DFT results

Compound; Symmetry; Theory; Result
Mn2Ni3P; No. 166; r2SCAN meta-GGA; incompressibility 169 GPa
La3PtBi; No. 62; r2SCAN+rVV10; formation energy per atom -1.02 eV atom⁻¹
Rb2AgCaI5; Cmc21; r2SCAN+rVV10; formation energy per atom -1.46 eV atom⁻¹
ScCuAu2; No. 59; r2SCAN meta-GGA; "shear modulus G 37.3 GPa; Young's modulus 102 GPa; Poisson ratio 0.37; ρ 12.5 g/cm3; bulk modulus (K) 129 GPa; universal elastic anisotropy index 0.35"